DFT results

compound, symmetry, theory, remark, net magnetic moment [μB per atom]
CuGaMn, "P63/mmc, #194", r2SCAN+rVV10, -, 0.00
HfSeTa, "P4/nmm, #129", r2SCAN+rVV10, -, 0.00
Bi3OSr5, "Pnma, #62", r2SCAN+rVV10, -, 0.00
Ca2P2Sr, "P-3m1, #164", r2SCAN, -, 0.00
Mg2NiO3, "C2/m, #12", r2SCAN+U, -, 0.00
NbGa3, I4/mmm, vdW-DF-cx, -, 0.00
Ga4TbTi2, "I4/mmm, #139", r2SCAN, 4f moments left out, 0.00
CaCd2Te3, "Cc, #9", r2SCAN+rVV10, -, 0.00
Cu2SiSe3, Cc, HSE06, -, 0.00
AlCu2Ti, "Fm-3m, #225", revTPSS, -, 0.00
MgSe4Zn3, "I-42m, #121", r2SCANh, -, 0.00
CdGeAsP, I212121, HSE06, -, 0.00